Computed values

compound  symmetry  case  method  remark  result
HgGa4Sb4Te  R3m  (11-20) surface plane, 8.7-Å-thick slab  HSEsol  -  calculated smallest direct gap 1.462 eV
Al2B3As3Sb2  C2  Ge substituting for Al (site 2 of 2), 1 in 10  DFT-HSE06  -  density of states within about 0.4 eV of the Fermi level 0.168 states/eV per atom
CoIn5  I4/mcm  copper at the cobalt position (CuCo), substituted fraction x = 1/4  rMS-RPBEl  -  density of states within about 0.4 eV of the Fermi level 0.450 states/eV per atom
Ti2RuAu  P4/mmm  (110) surface plane, 4.3-Å-thick slab  DFT-r2SCAN  -  density of states within about 0.2 eV of the Fermi level 1.058 states/eV per atom
Mg2YPd4Al  R-3m  (10-10) surface plane, 3.9-Å-thick slab  DFT-PBEsol  -  surface energy 1.4 J/m²
Sr3ZnTaNbO9  P3m1  -  MACE-MPA-0+D3(BJ) (machine-learned potential)  -  highest zone-centre vibration of the computed cell 837.5 cm⁻¹
Y2LuScO6  P-6m2  neutral Y vacancy, 30-atom cell  DFT-r2SCAN  -  net spin moment of the cell 3 μB; largest spin moment on one atom 0.546 μB
LaRu2P2  I4/mmm  -  PET-OMat-S (machine-learned potential)  -  volume 18 Å³ per atom
WAs2  Cmc2_1  -  DFT-r2SCAN  -  formation energy 0.0 eV per atom
B4PAs2Sb  Cm  neutral boron vacancy (VB) (next to 1 As, 2 P and 1 Sb), 48-atom cell, chemical potentials of the pure elements  DFT-PBEsol  -  formation energy 2.1 eV
BaAu2GaGe  P4/nmm  -  PET-OMat-S (machine-learned potential)  -  elastic constant C44 27.77 GPa; Poisson's ratio (Hill average) 0.344; longitudinal speed of sound in a polycrystal 3.030 km/s; transverse speed of sound in a polycrystal 1.478 km/s; elastic Debye temperature 172.5 K
Ca2Pt4Zn3Sn  P-4m2  lithium at the zinc position (LiZn) (5-fold site), substituted fraction x = 1/12  DFT-PBEsol  -  substitution energy 0.4 eV
HfSn3S3Se5  P3m1  bismuth at the tin position (BiSn) (site 1 of 3), substituted fraction x = 1/9  HSE06+D3(BJ)  -  calculated gap between filled and empty levels 0.000 eV
La3FeC3  Cmcm  (001) surface plane, 8.2-Å-thick slab  HSE12s  -  net magnetic moment 0.3 μB per atom
La2Ni3IrGe4  P-4m2  manganese at the nickel position (MnNi) (5-fold site), substituted fraction x = 1/12  SevenNet-l3i5 (machine-learned potential)  -  substitution energy 1.0 eV
Ba3Sc4O9  R-3m  -  rev-vdW-DF2  doubtful: it includes the strain energy of another functional's geometry  formation energy -3.5 eV per atom
PtSbSe  Pmn2_1  (110) surface plane, 9.6-Å-thick slab  DFT-r2SCAN  -  work function 4.8 eV
zircon (ZrSiO4)  -  vanadium at the zirconium position, substituted fraction x = 1/8  r2SCAN+D3(BJ)  -  net spin moment of the cell 1 μB; largest spin moment on one atom 0.964 μB
MnGa2O4  C2/m  (110) surface plane, 8.6-Å-thick slab  DFT (LDA)  not the ground state  largest spin moment on one atom 4.738 μB
Cu2CdSiS2Se2  Fmm2  (110) surface plane, 5.5-Å-thick slab  DFT-HSE06  -  calculated band gap 2.4 eV
Rh4NiZn  C2/m  (100) surface plane, 13.0-Å-thick slab  PET-OMat-S (machine-learned potential)  -  surface energy 1.6 J/m²
Ba2LaFe3O9  P-3m1  neutral iron vacancy (VFe) (site 2 of 2), 45-atom host supercell  DFT-HSE06  -  density of states within about 0.4 eV of the Fermi level 0.051 states/eV per atom; spin polarisation near the Fermi level 99.77 %; net spin moment of the cell 31 μB; largest spin moment on one atom 3.653 μB
IrNiCu2Ag3  Cm  -  r2SCAN-L  -  density of states within about 0.4 eV of the Fermi level 0.775 states/eV per atom
Cd3HgSe4  Pmn2_1  sulfur at the selenium position (SSe) (site 1 of 3), substituted fraction x = 1/16  r2SCAN+D3(BJ)  doubtful: it includes the strain energy of another functional's geometry  substitution energy -0.2 eV
SrZrSb2O8  Cmmm  -  r2SCAN+rVV10  -  hole mass (harmonic mean over directions) 2.676 m_e
HfTiCu3  P4/nmm  tantalum at the hafnium position (TaHf), substituted fraction x = 1/8  OFR2  -  density of states within about 0.4 eV of the Fermi level 0.480 states/eV per atom
Pd11Au4In9  Cmmm  neutral gold interstitial (Au_i), 48-atom host supercell  DFT-PBEsol  -  density of states within about 0.4 eV of the Fermi level 0.350 states/eV per atom
Th2N2Se  P-3m1  (11-20) surface plane, 6.0-Å-thick slab  HISS  -  ionization potential 4.6 eV
KRhTe2  R3m  (11-20) surface plane, 4.1-Å-thick slab  SevenNet-l3i5 (machine-learned potential)  -  surface energy 0.3 J/m²
YAlN2  P4/mmm  -  DFT-PBEsol  -  volume 12 Å³ per atom
InGaSn2  P4/mmm  thallium at the indium position (TlIn), substituted fraction x = 1/8  DFT-HSE06  doubtful: the cells may differ in a second way, such as a distortion that only some of them made, so their differences needn't come from the stated change  substitution energy 0.5 eV
AlIn2N2Sb  Cm  -  DFT-HSE06  -  volume 19 Å³ per atom